The Si primary knock-on atom (PKA) in cubic Si (Fd-3m) (bonded to 4 Si, 144-atom cell at 0 K, kicked about 3° off [221], 19° from pointing at a bonded neighbour, on a line that passes 0.8 Å from the Si atom 2.2 Å ahead) was studied in r2SCAN molecular dynamics (remark: not checked against measurements; may be too low, as the damage wasn't relaxed), where its displacement threshold energy Ed for creating a stable defect of any kind equals 15.0 eV and its threshold displacement energy for Frenkel pair formation (not necessarily involving the struck atom) equals 15.0 eV.
Within r2SCAN molecular dynamics, the Al primary knock-on atom (PKA) in hexagonal AlN (P6_3mc) (wurtzite structure, bonded to 4 N, 192-atom cell at 0 K, kicked along [-0.7 1 -0.3 0.12], 50° from pointing at a bonded neighbour, on a line that passes 0.8 Å from the Al atom 3.0 Å ahead) (remark: not checked against measurements) is found to have a displacement threshold energy Ed for creating a stable defect of any kind of 37.4 eV and a threshold displacement energy for Frenkel pair formation (not necessarily involving the struck atom) of 37.4 eV.
The N primary knock-on atom (PKA) in N4Si3 (β-Si3N4 structure, off the threefold axes, bonded to 3 Si, 182-atom cell at 0 K, kicked along [-0.5 1 -0.5 -0.02], 62° from pointing at a bonded neighbour, on a line that passes 0.0 Å from the N atom 4.8 Å ahead) was studied in r2SCAN molecular dynamics (remark: not checked against measurements), where its displacement threshold energy Ed for creating a stable defect of any kind equals 28.4 eV and its threshold displacement energy for Frenkel pair formation (not necessarily involving the struck atom) equals 28.4 eV.